Calculated properties

Task: estimate the HSE result for Mg at the Sc position (Mg_Sc) in NiRuSc2 (space group Fm-3m, No. 225) (1-in-16 replacement).
Answer: DOS within ~0.4 eV of EF 0.295 states/eV per atom

Q: What does DFT-LDA give for P at the Se position (P_Se) in Cu2CaSb2O4Se2 (space group P-1, No. 2) (1-in-8 replacement)?
A: The DOS within ~0.4 eV of EF is 0.356 states/eV per atom.

Task: estimate the AM05 result for C at the N position (C_N) (next to 4 In) in AlIn4N3P2 (space group R3m, No. 160) (16.7% C doping).
Answer: DOS within ~0.4 eV of EF 0.146 states/eV per atom

Task: estimate the r²SCAN result for Ti at the Hf position (Ti_Hf) in Al4ZnNi2Hf (space group I4/mmm, No. 139) (1-in-4 replacement).
Answer: DOS within ~0.4 eV of EF 0.376 states/eV per atom

Q: What does HSEsol give for Pt at the Ag position (Pt_Ag) in InAgY4 (space group P4/mmm, No. 123) (1-in-4 replacement)?
A: The DOS within ~0.4 eV of EF is 0.932 states/eV per atom.

Q: What does BEEF-vdW give for Ni4CoFe (space group Pm, No. 6)?
A: The DOS within ~0.4 eV of EF is 0.964 states/eV per atom, the DOS spin polarization near EF is -63.53 % and the maximum atom-resolved spin moment is 2.724 μ_B.

Q: What does LDA (VWN) give for Pb at the In position (Pb_In) in InAuCa (space group Pnma, No. 62) (25% Pb doping)?
A: The DOS within ~0.4 eV of EF is 0.472 states/eV per atom.

Q: What does OFR2 give for V4Ta3HfC8 (space group Pm, No. 6)?
A: The DOS within ~0.4 eV of EF is 0.432 states/eV per atom.